DFT results

Calculations on SnP2Se6 (No. 146) with r2SCAN+rVV10 yield a mean Bader atomic volume of tin of 17.6 Å³, a mean Bader atomic volume of phosphorus of 15.0 Å³ and a mean Bader atomic volume of selenium of 31.1 Å³. Calculations on C12H13NO5 (No. 2) with r2SCAN+rVV10 yield a mean Bader atomic volume of carbon of 9.0 Å³, a mean Bader atomic volume of hydrogen of 5.4 Å³, a mean Bader atomic volume of oxygen of 16.9 Å³ and a mean Bader atomic volume of nitrogen of 11.0 Å³. Calculations on TiCoZn2 (No. 59) with r²SCAN yield a mean Bader atomic volume of titanium of 10.2 Å³, a mean Bader atomic volume of cobalt of 14.7 Å³ and a mean Bader atomic volume of zinc of 14.2 Å³. Calculations on Hf6CO (No. 163) with r²SCAN yield a mean Bader atomic volume of hafnium of 19.6 Å³, a mean Bader atomic volume of carbon of 13.5 Å³ and a mean Bader atomic volume of oxygen of 10.3 Å³.